When Ni3Co4NbSi4 (space group Pm) is calculated with PBEsol, the atomic volume is 11.2 Å3/atom. When SnPdCu2 (space group Fm-3m) is calculated with PET-OMat-S (machine-learned potential), the wavenumber of the lowest-lying optical phonon at the Brillouin zone centre (negative if imaginary) is 116.1 cm⁻¹. When TaZrC2 (space group Pmmm) is calculated with PET-OMAD-S (machine-learned potential), the E_f is 0.15 eV/atom. When Pt2Si (space group P63/mmc) (at 16 GPa) is calculated with rSCAN, the density of states within about 0.2 eV of the Fermi energy is 0.442 states/eV per atom. We ran PBE0@PBE on orthorhombic BaI2 ((001) biaxial strain, ε = +4.5%) and found that its calculated energy gap is 5.28 eV. We ran r2SCAN on 3C-SiC (space group F-43m) (remark: doubtful: it includes the strain energy of another functional's geometry) and found that its ΔE relative to Cm is -888.7 meV/atom. We ran PBEsol on BiTaK2S6 (space group P4/mmm) and found that its density of states within about 0.2 eV of the Fermi energy is 0.499 states/eV per atom. We ran PBE on a sheet of GeInSbTe4 (on the lattice of GeBiSbTe4) (remark: doubtful) and found that its electron affinity (EA) is 4.86 eV. When CsTlCl3 (space group Fm-3m) is calculated with PBEsol, the CBM effective mass is 0.26 mₑ. We ran LDA on Ni3PdCo2 (space group P3m1) ((0001) biaxial strain, ε = -3%) and found that its calculated energy gap is 0.00 eV. We ran PBEsol on Ni5Fe2 (space group R-3m) and found that its calculated energy gap is 0.00 eV. When galena (PbS) (shear strain of +3.6% between the [001] and [110] directions) is calculated with optB86b-vdW (remark: doubtful: the gap is so narrow that the bands may be crossed or inverted), the calculated energy gap is 0.14 eV. When unstrained PbS (Fm-3m) is measured, the band gap is 0.42 eV (300 K).